{"formula": "Al2InGaTeSe3", "case": "sheet", "xc": "PBE0@PBE", "calculated band-gap energy [eV]": 3.23}
{"formula": "LaOBiS2", "case": "freestanding sheet, +1.6% in-plane biaxial strain", "xc": "PBE", "calculated band-gap energy [eV]": 0.96}
{"formula": "PbMgS2", "sg": "P3m1", "xc": "HSE06", "calculated band-gap energy [eV]": 1.81}
{"formula": "alpha-W2C", "sg": "P-3m1", "case": "+1.6% biaxial strain in (0001), no Poisson relaxation", "lab value": "unstrained W2C (hexagonal): band gap = 0 eV (a metal, no gap)", "xc": "r2SCAN", "calculated band-gap energy [eV]": 0.00}
{"formula": "PtNiO4", "sg": "C2/m", "case": "-1% biaxial strain in the (100) plane", "xc": "PBE+D3(BJ)", "calculated band-gap energy [eV]": 0.42}
{"formula": "ZrSnS4", "sg": "P2/m", "xc": "LDA", "calculated band-gap energy [eV]": 0.00}
{"formula": "ZrNbF6", "sg": "Fm-3m", "case": "+3% biaxial strain parallel to (001)", "xc": "r2SCAN", "calculated band-gap energy [eV]": 0.00}
{"formula": "Zn2GeSiN4", "sg": "P21", "case": "+4.5% shear strain between [001] and [010]", "xc": "PBE", "calculated band-gap energy [eV]": 2.77}
{"formula": "rutile TiO2", "sg": "P42/mnm", "lab value": "band gap = 3.0 eV (rutile, direct)", "xc": "PBEsol0", "calculated band-gap energy [eV]": 4.04}
{"formula": "NaAlH4", "sg": "I41/a", "xc": "GW (G₀W₀@PBE)", "calculated band-gap energy [eV]": 6.85}
{"formula": "ordered RuGe0.75Si0.25", "sg": "R3", "case": "+2% biaxial strain parallel to (0001)", "xc": "HSE06@PBE", "remark": "doubtful: the k-points may have missed a band edge, or a crossing of bands", "calculated band-gap energy [eV]": 0.20}
{"formula": "In2AlSbAs2", "sg": "P3m1", "case": "-0.8% biaxial strain parallel to (0001)", "xc": "r2SCAN", "calculated band-gap energy [eV]": 0.00}